At the r²SCAN level, the (01$\bar{1}$2) surface of Ni$_3$Sc in No. 166 shows a surface energy σ of 2.1 J/m2. According to r2SCAN+rVV10, the (111) surface of CO$_4$SF$_2$ in No. 101 has a surface energy σ of 0.1 J/m2. According to r2SCAN+rVV10, the (031) surface of Bi$_3$Ag in No. 44 has a surface energy σ of 0.5 J/m2. At the r2SCAN+rVV10 level, the (21$\bar{3}$1) surface of RuSc$_6$LiI$_{12}$ in No. 148 shows a surface energy σ of 0.3 J/m2. At the r²SCAN level, the (111) surface of InHgK$_3$TeS$_3$ in No. 14 shows a surface energy σ of 0.2 J/m2. At the r²SCAN level, the (150) surface of Ti$_3$Ba$_6$Te$_2$O$_{18}$ in No. 44 (remark: perhaps lowered by a distortion) shows a surface energy σ of 0.9 J/m2. According to r²SCAN, the (10$\bar{1}$3) surface of ZrCr$_4$N$_5$ in No. 194 has a surface energy σ of 2.5 J/m2. At the r2SCAN+rVV10 level, the (010) surface of orthorhombic molybdenum trioxide shows a surface energy σ of 0.2 J/m2. At the r²SCAN level, the (101) surface of Ti$_8$MgO$_6$ in No. 10 shows a surface energy σ of 1.5 J/m2. According to r²SCAN, the (10$\bar{1}$7) surface of Co$_2$Fe$_3$Mn$_3$Zr$_4$ in No. 166 has a surface energy σ of 2.3 J/m2. At the r2SCAN+rVV10 level, the (0001) surface of cadmium indium selenide in No. 166 shows a surface energy σ of 0.1 J/m2. At the r²SCAN level, the (110) surface of zirconium diselenide in No. 227 shows a surface energy σ of 0.6 J/m2. At the r²SCAN level, the (101) surface of GaCuBa in No. 62 shows a surface energy σ of 0.4 J/m2. At the r²SCAN level, the (10$\bar{2}$) surface of GaFe$_3$Mn in No. 11 shows a surface energy σ of 2.0 J/m2. At the r2SCAN+rVV10 level, the (001) surface of InScMgS$_4$ in No. 115 (remark: may be polar) shows a surface energy σ of 0.8 J/m2. At the r²SCAN level, the (100) surface of barium metaniobate in No. 55 shows a surface energy σ of 0.8 J/m2. According to r2SCAN+U+rVV10, the (001) surface of Cs2Ni5Al2V2O14 in P-1 has a surface energy σ of 0.2 J/m2. According to r²SCAN, the (22$\bar{1}$) surface of Pd$_8$AgCs$_{15}$I$_{16}$Cl$_{32}$ in No. 5 has a surface energy σ of 0.1 J/m2. According to r²SCAN, the (10-1) surface of Al2ZrSn4O13 in P2/m has a surface energy σ of 1.3 J/m2. At the r²SCAN level, the (010) surface of GaAs$_3$O$_9$ in No. 14 (remark: perhaps lowered by a distortion) shows a surface energy σ of 0.8 J/m2. At the r2SCAN+U+rVV10 level, the (10$\bar{1}$) surface of copper metasilicate in No. 12 shows a surface energy σ of 0.1 J/m2. At the r²SCAN level, the (103) surface of Nb$_3$Ru$_2$O$_{10}$ in No. 136 shows a surface energy σ of 1.4 J/m2. At the r²SCAN level, the (110) surface of ThBeO$_3$ in No. 221 shows a surface energy σ of 0.8 J/m2. According to r²SCAN, the (0001) surface of TcIn$_{23}$Sc$_7$MgS$_{48}$ in No. 146 has a surface energy σ of 0.3 J/m2.